DFT results

CaCuAl (Pnma) was studied in DFT (PBEsol), where its Debye temperature from elastic constants equals 363.0 K.
La10ZnAgPb6 (P-31m) was studied in SevenNet-0 (machine-learned potential), where its Debye temperature from elastic constants equals 112.7 K.